DFT results

HSE06 ΔSCF on r2SCAN+rVV10 geometries predicts that a surface N atom (bonded to 2 H and Si, and to Ga of the adsorbate; donating an H bond to N; level with the adsorbate-free surface's top heavy atom) beside intact adsorbed GaMe3 on (0001)-oriented β-Si3N4 with surface concentrations of 6.0 × 10¹⁴ NH2/cm² and 6.0 × 10¹⁴ NH/cm² (0.67 nm⁻² coverage) (remark: its lab check passed, but had no case like this) has a N 1s binding energy (referenced to the vacuum level of the adsorbate-free surface, calibrated to one measured line) of 402.57 eV and an E_B(N 1s) − E_B(substrate N 1s) of 2.13 eV. r2SCAN ΔSCF on r2SCAN+rVV10 geometries predicts that an N atom (bonded to C and N) of intact adsorbed 1,2,4-triazole on dried amorphous SiO2, with strained, exposed Si and 1.4 free OH per nm² (coverage 0.69 per nm²) (remark: its lab check passed, but had no case like this; one small patch, and a learned potential made the glass; the surface is metastable, as it has a lower form; less sure, as electrons probably drifted into a level that the hole pulls down) has a N 1s binding energy (referenced to the vacuum level of the adsorbate-free surface, calibrated to one measured line) of 407.27 eV.